Crystal & Symmetry & Method & Remark & Formation energy [eV per atom] \\
\hline
SrCa$_{3}$S$_{4}$ & P4/mmm & r²SCAN+D3(BJ) & - & -2.55 \\
Fe$_{2}$Ni & Fd$\bar{3}$m & r2SCAN meta-GGA & doubtful & 0.23 \\
VSiGe & P3$_{2}$12 & AM05 & - & -0.42 \\
AlB$_{3}$N$_{3}$As & Pm & DFT (PBEsol) & - & -0.58 \\
Hf$_{2}$CS & R$\bar{3}$m & PET-MAD-S 1.6 (machine-learned potential) & - & -1.48 \\
ZrTi$_{3}$S$_{8}$ & R$\bar{3}$m & SevenNet-0 (machine-learned potential) & - & -1.33 \\
TaNbWMo & F$\bar{4}$3m & HSE06 hybrid DFT & doubtful: it includes the strain energy of another functional's geometry & -0.11 \\
MoFe$_{2}$ScN & P4/mmm & HSE06 hybrid DFT & - & -0.14 \\
LuScZnIn & I4/mmm & SCAN+rVV10 & doubtful: it includes the strain energy of another functional's geometry & -0.53 \\
Re$_{3}$S$_{3}$Se$_{2}$Te & Cm & r²SCAN+rVV10 & - & -0.29 \\
Al$_{3}$GaGeAs$_{2}$Se & Cm & HSE06 hybrid DFT & - & -0.50 \\
Sn$_{2}$Hg$_{4}$Se$_{5}$Te & P3m1 & DFT (PBEsol) & - & -0.16 \\
PrPdSn & P$\bar{6}$2m & r2SCAN meta-GGA & - & -1.03 \\
Ca$_{2}$Rh$_{2}$Hg & Immm & DFT (PBEsol) & - & -0.40 \\
Cd$_{4}$SnSiO$_{8}$ & F$\bar{4}$3m & DFT (PBEsol) & - & -1.51 \\
Sb3GaP4 & P3m1 & r2SCAN meta-GGA & - & 0.07 \\
CdZn$_{3}$Se$_{3}$Te & Cm & r2SCAN meta-GGA & - & -0.71 \\
Hf$_{6}$Sc$_{2}$In & Immm & MACE-MPA-0 (machine-learned potential) & - & -0.03 \\
RuCu & P4/mmm & rSCAN & doubtful: it includes the strain energy of another functional's geometry & 0.38 \\
La$_{2}$Si$_{2}$O$_{7}$ (lanthanum pyrosilicate) & C2/m & DFT (PBEsol) & - & -3.23 \\
Nb4GePN2 & P-6m2 & r2SCAN meta-GGA & - & -0.88 \\
InGa2BAs4 & R3m & DFT-LDA & doubtful: it includes the strain energy of another functional's geometry & -0.01 \\
AuInPd$_{2}$ & P4/mmm & DFT (PBEsol) & - & -0.39 \\
Mo$_{2}$ZnC & P$\bar{6}$m2 & mBEEF & - & 0.10 \\